Computed values

Calculations on a Zn atom (bonded to 3 O; to 4 O without the defect; 1.77 Å from the defect) at an O vacancy holding one H (charge -1; as H on metal; the missing O was bonded to 1 In, 1 Ga and 1 Zn; nearest metals In at 1.7 Å, Zn at 1.8 Å, Ga at 2.3 Å, In at 3.7 Å and In at 4.2 Å) in amorphous InGaZnO4 of low density (4.75 g/cm³) with r²SCAN (remark: not checked against measurements; a learned potential made the glass; metals trap two of the electrons, and in HSE06 such forms are almost never as stable as charge +1; without the cell's charged background, about 0.2 eV higher per unit of positive charge; with the core hole its sign may differ) yield a Zn 1s XPS binding energy shift (initial-state approximation) referenced to the mean of all Zn sites in the defect-free film of 0.31 eV and an initial-state chemical shift of the Zn 1s XPS binding energy from the same atom's defect-free value of 0.48 eV.